Calculated properties

With PBEsol, we obtain for trigonal Ta₂MoWC₂ (space group P3m1) an intrinsic resistivity at 300 K of 15 μΩ-cm.